First-principles data

When Mg2CdHg4S7 (R3m) is calculated with DFT-PBEsol, the formation energy from the elements is -0.61 eV/atom.
When WPt8 (I4/mmm) is calculated with r²SCAN+SOC, the formation energy from the elements is -0.18 eV/atom.
We ran DFT (LDA) on IrPt3Sn8 (Pm-3m) (remark: doubtful: it includes the strain energy of another functional's geometry) and found that its formation energy from the elements is -0.43 eV/atom.
We ran TM on Mg2PtZn (P4/mmm) and found that its formation energy from the elements is -0.42 eV/atom.
We ran MACE-MPA-0+D3(BJ) (machine-learned potential) on InAlS3 (C2/m) and found that its formation energy from the elements is -0.82 eV/atom.
We ran DFT-HSE06 on MnNiCu2 (I4/mmm) and found that its formation energy from the elements is -0.11 eV/atom.
We ran DFT-PBEsol on Y2AlGaO6 (P21/c) and found that its formation energy from the elements is -3.12 eV/atom.
We ran PET-OMat-S (machine-learned potential) on ScNb2Mg (P4/mmm) and found that its formation energy from the elements is 0.19 eV/atom.
We ran DFT-PBEsol on Zn2SnSiSb3P (P1) and found that its formation energy from the elements is -0.02 eV/atom.
We ran DFT-r2SCAN on CdHg2ZnTe4 (Amm2) and found that its formation energy from the elements is -0.37 eV/atom.
When GaAlP2 (Pmn21) is calculated with r²SCAN+D4+SOC (remark: doubtful: it includes the strain energy of another functional's geometry), the formation energy from the elements is -0.62 eV/atom.
When Mg2HgSTe2 (Imm2) is calculated with mBEEF, the formation energy from the elements is -0.83 eV/atom.
We ran DFT-r2SCAN on CuHg2GaS4 (I-4) and found that its formation energy from the elements is -0.48 eV/atom.
We ran AM05 on MgCd2S3 (Immm) and found that its formation energy from the elements is -0.83 eV/atom.
We ran DFT (LDA) on CoPdNi4 (Cmmm) (remark: doubtful: it includes the strain energy of another functional's geometry) and found that its formation energy from the elements is 0.09 eV/atom.
When CaLaAsS (R3m) is calculated with PET-OMAD-S (machine-learned potential), the formation energy from the elements is -1.75 eV/atom.
When MgCd3STe3 (Amm2) is calculated with DFT-r2SCAN, the formation energy from the elements is -0.72 eV/atom.
We ran r²SCAN+SOC on ZrZnAg (P4/nmm) and found that its formation energy from the elements is -0.12 eV/atom.
We ran AM05 on AgSn5 (Cmmm) and found that its formation energy from the elements is 0.03 eV/atom.
When SrCaPbSnO6 (Pc) is calculated with optB86b-vdW (remark: doubtful: it includes the strain energy of another functional's geometry), the formation energy from the elements is -2.24 eV/atom.
When Au4CuSn (Cmmm) is calculated with DFT-r2SCAN, the formation energy from the elements is 0.01 eV/atom.
When CdZn5Te6 (R3m) is calculated with PET-OMat-S+D3(BJ) (machine-learned potential), the formation energy from the elements is -0.37 eV/atom.
We ran DFT-r2SCAN on AlPO4 (aluminum orthophosphate) (Cmmm) and found that its formation energy from the elements is -2.60 eV/atom. In the lab, AlPO4 (phase not stated) shows a formation enthalpy of -1733.8 kJ/mol (single crystal, 298 K).
We ran DFT-PBEsol on CdZnO2 (I-42d) and found that its formation energy from the elements is -1.23 eV/atom.
We ran DFT-PBEsol on K2GaCoO4 (Pm) and found that its formation energy from the elements is -1.43 eV/atom.
When TiGe (P63/mmc) is calculated with MS2 (remark: doubtful: it includes the strain energy of another functional's geometry), the formation energy from the elements is -0.47 eV/atom.
When TiAu2Sn (P4/mmm) is calculated with DFT-HSE06, the formation energy from the elements is -0.24 eV/atom.
We ran optPBE-vdW on La3AuGa2 (P4/mmm) and found that its formation energy from the elements is -0.67 eV/atom.
When BaSiTe3 (P-1) is calculated with MS-PBEl, the formation energy from the elements is -0.79 eV/atom.
We ran DFT-PBEsol on perovskite potassium zinc trifluoride (Pm-3m) and found that its formation energy from the elements is -2.56 eV/atom.
We ran DFT-r2SCAN on Rb2I2Br3Cl (R3m) and found that its formation energy from the elements is -1.23 eV/atom.
When ScKSe2 (R3m) is calculated with RPA@r²SCAN, the formation energy from the elements is -1.72 eV/atom.